DFT results

According to DFT-PBEsol, the band of the symmetric Hf-N stretch of N bonded to two C and Hf (mixed with the rock of CH3 bonded to N; symmetric N-C stretch of CH3 bonded to N; one mode per cell) at the reacting site after the step Zn-O-H* + Hf(NMe2)4 → Zn-O-Hf(NMe2)3* + HNMe2 (earlier: ZnMe2 binds at O-H and loses Me as CH4, then H2O replaces the grafted group's Me with OH, releasing CH4) on hydroxylated α-cristobalite SiO2(101) (single silanols, 4.9 OH/nm²) (1.6 nm² cell) (remark: such values missed their lab check in r2SCAN+rVV10; the product may have lower forms) has a harmonic normal-mode frequency of 520 1/cm.

At the ωB97M-V//r2SCAN+rVV10 level, the reaction Sn(CF3COO)* + F* + CF3COOH(g) → Sn(CF3COO)2* + HF(g) at a top Sn atom (originally bonded to 6 F) on SnF4(001) facet (1.65 nm² cell) (remark: not checked against measurements; a state may be metastable) shows a reaction energy for uptake of the ligand of 0.53 eV.

According to harmonic transition-state theory on optB88-vdW//rev-vdW-DF2, CH3CH2OH* → CH3CH2O* + H* on Mo(110) precovered with 5.3 I/nm² (1.12 nm² cell) (remark: the same calculation in rev-vdW-DF2 missed its lab check on clean surfaces' barriers; the layer rearranges into a higher form than its reference, and a lower one may exist; any barrier to entering the layer is left out) has a log10 of the reactive uptake coefficient at 300 °C, excluding site blocking by the layer of -0.4.

According to DFT-r2SCAN, HfC (Fm-3m, cubic) (in tension along [100], other stresses relaxed) (remark: past the first instability in r2SCAN) has a true stress in tension at 10% strain of 28.7 GPa, a true stress in tension at 12.5% strain of 31.4 GPa, a true stress in tension at 15% strain of 33.1 GPa, a true stress in tension at 17.5% strain of 34.0 GPa, a true stress in tension at 20% strain of 34.2 GPa and a true stress in tension at 22.5% strain of 34.1 GPa.